When the europium cobalt nickel silicide EuCo4Ni6Si2 (space group P4/nmm) is calculated with PBE+U, the maximum site-projected spin moment is 6.640 μB.
When a 2D slab of SeTeV (uniaxially strained by +3% along a shortest lattice vector) is calculated with PBEsol, the maximum site-projected spin moment is 1.021 μB.
When the copper nickel oxide Cu7NiO8 (space group R-3m) is calculated with PBE+U, the maximum site-projected spin moment is 1.740 μB.
When the chromium titanium sulfide Cr2TiS4 (space group C2/m) is calculated with HSE06, the maximum site-projected spin moment is 2.771 μB.
We ran TPSS on the hafnium molybdenum selenide HfMoSe4 (space group P-4m2) and found that its maximum site-projected spin moment is 1.750 μB.
When the barium manganese osmium silicide Ba2MnOs4Si4 (space group Cmcm) is calculated with PBE, the maximum site-projected spin moment is 3.840 μB.
We ran HSE06 on the lanthanum cerium bromide LaCeBr6 (space group P-6) (+3% axial strain in the [0001] direction) and found that its maximum site-projected spin moment is 0.984 μB.
We ran HSE03 on the barium iron niobium oxide Ba2FeNbO6 (space group P4/mmm) (↑↓↑↓ spin stacking of (100) planes) and found that its maximum site-projected spin moment is 4.173 μB.